We ran DFT (r2SCAN) on SnIn2Ca8 (space group C2/m) and found that its electrons per atom (filled shells, Sn 5p) is 4.4 and its band centre from the Fermi level (filled shells, Sn 5p) is -2.00 eV.
We ran DFT (r2SCAN) on PdAg2P2O7 (space group C2/c) and found that its electrons per atom (filled shells, O 2p) is 5.0 and its band centre from the valence band top (filled shells, O 2p) is -4.58 eV.